According to r2SCAN+D3(BJ), CH<sub>6</sub>F<sub>6</sub>N<sub>3</sub>As in #166 (under an applied pressure of 4.5 GPa) has an average volume per atom of 8.1 Å³ per atom.